Computed values

Formula & System & Method & DOS within ~0.2 eV of E$_{F}$ [states/eV per atom] \\
\hline
TaS$_{2}$ & nanosheet, bilayer, 180° twist, S on top of Ta & rev-vdW-DF2 & 0.752 \\